First-principles data

## Ba4 Ir2 O10 Rh1 (Cmc2_1, No. 36), 193Ir Mössbauer spectrum
r2SCAN results
average Mössbauer isomer shift (IS) referenced to iridium metal: -0.66 mm/s

## Ge4 Ir3 La2 Ni1 (P-4m2, No. 115), 193Ir Mössbauer spectrum
r2SCAN results
average Mössbauer isomer shift (IS) referenced to iridium metal: 0.52 mm/s

## Al4 Ir3 La2 Pd1 (P-4m2, No. 115), 193Ir Mössbauer spectrum
r2SCAN results
average Mössbauer isomer shift (IS) referenced to iridium metal: 1.30 mm/s

## V2CoIr5 (Pbam), 193Ir Mössbauer spectrum
r2SCAN results
average Mössbauer isomer shift (IS) referenced to iridium metal: 0.87 mm/s